Computed values

A surface Rh atom (bonded to 9 Rh, and to 2 C of the adsorbate; 0.2 Å above the adsorbate-free surface's top heavy atom) beside reacted thiophene (rearranged) on Rh(111) (clean surface) (coverage 1.01 per nm²) was studied in r²SCAN on r²SCAN+rVV10 geometries (remark: other products may be lower), where its ground-state QTAIM charge of Rh equals 0.07 e and its Bader charge of Rh with the core hole (hole charge included) equals -0.05 e.